Crystal  Space group  Theory  Formation energy per atom [eV/atom]
Cu₂Ti₂CsAs₃  P4̄m2  DFT (r2SCAN)  -0.59
MoThB₂  Pnma  DFT (PBE)  -0.36
MgAs₂O₆  P3̄1m  DFT (r2SCAN)  -1.77
RaMg2Sb2  P-3m1  r2SCAN+rVV10  -0.90
CrNiCsI₆  F4̄3m  r2SCAN+rVV10  -0.57
InLi₃O₃  P3̄1m  r2SCAN+rVV10  -1.93
MgAgAs-type SnNiHf  -  r2SCAN+rVV10  -0.70
LiAuSe2  C2/c  r2SCAN+rVV10  -0.49
SrPF₇  P4/nmm  DFT (r2SCAN)  -3.29
Ni₂CaAs₂  I4/mmm  DFT (r2SCAN)  -0.72
AgScC₂O₆  R3̄  r2SCAN+D4  -1.93
Al₂NiSrSi  I4mm  DFT (r2SCAN)  -0.48